Calculated properties

Q: What does DFT-PBEsol give for PtPd<sub>2</sub>Ta [P4/mmm] (remark: without LO-TO splitting)?
A: The ω<sub>max</sub>(Γ) is 203 cm⁻¹.